DFT results

Crystal, Symmetry, System, Method, Remark, Energy of formation [eV per atom]
MoIr, Pmma, -, vdW-DF3-opt2, doubtful: it includes the strain energy of another functional's geometry, -0.32
BeHg₃S₂Se₂, "R3m, no. 160", -, PET-MAD-S 1.6+D3(BJ) (machine-learned potential), -, -0.39
CdSnZn2O4, Imm2, -, HSE06+D3(BJ), doubtful: it includes the strain energy of another functional's geometry, -1.03
CoPS, "P2₁3, no. 198", -, r²SCAN, -, -0.61
Hf₃ZrFe₄, "P4/mmm, no. 123", -, PET-OMat-S (machine-learned potential), -, -0.31
PtCuGaAl, "F4̄3m, no. 216", -, PET-OMat-S (machine-learned potential), -, -0.45
Ti₃Si₄, "C2/m, no. 12", -, RPA@r²SCAN, -, -0.25
VNi₅Cu₂, "I4/mmm, no. 139", -, r²SCAN, doubtful: it includes the strain energy of another functional's geometry, -0.08
KPuCO5, P63/mmc, -, PBEsol, -, -2.34
PdIn₂, "Fm3̄m, no. 225", -, r²SCAN, -, -0.48
ZrNbN, "P4/nmm, no. 129", -, PBEsol, -, -1.25
Hg2Tl4SeO, P2/m, -, r²SCAN, doubtful: it relaxed to a cell whose proportions differ from the given one's by over 8%, -0.36
Sc₃Se₂S₂, "C2/m, no. 12", -, MACE-MPA-0 (machine-learned potential), -, -1.83
Na₂SnCl₄, "Cmmm, no. 65", -, r²SCAN, -, -1.64
AgCo₄Ni₃, "P3m1, no. 156", -, PBEsol, -, 0.13
Rh₃AgCu₂Al₂, "Pmmm, no. 47", -, r²SCAN+rVV10, -, -0.45
CdBe₂S₃, "Cc, no. 9", -, r²SCAN, -, -1.03
NbPd₂CoSi₄, "Pm, no. 6", -, PBEsol, -, -0.52
Hf₃PtSe₈, "P1, no. 1", P1 site ordering, r²SCAN+D3(BJ), doubtful: it includes the strain energy of another functional's geometry, -1.21
Mg₄Pd₃Cd, "R3̄m, no. 166", -, optB88-vdW, -, -0.63
MgCd₄Zn₃Se₈, "P3m1, no. 156", -, PBEsol, -, -0.66
Ba4Sn3O10, I4/mmm, -, PBEsol, -, -2.41
Mg₇P₃, "P6₃mc, no. 186", -, PET-OMat-S (machine-learned potential), -, -0.36
AgCu₂SnSe₄, "I4̄2m, no. 121", -, SCAN+rVV10, doubtful: it includes the strain energy of another functional's geometry, -0.24